DFT results

According to DFT-r2SCAN, cubic VTl2F6 (No. 225) (remark: doubtful: the cells may be in different spin or electronic states, so their differences needn't come from the stated change) has a DOS within ~0.2 eV of E_F of 0.877 states/eV per atom and a max. atomic spin moment m_s of 0.884 Bohr magnetons.
At the DFT-r2SCAN level, tetragonal Cs4SeTe (No. 123) (remark: without LO-TO splitting) shows a highest-frequency Γ mode without LO–TO splitting of 93 cm⁻¹.